Simulation summary

At the DFT-r2SCAN level, Lu6YO9(OH)3 (P-6) shows a heat of formation of -3.1 eV/atom. At the DFT-r2SCAN level, ZnBeSe2 (Pmc21) shows a magnetic moment per atom of 0.0 μB/atom.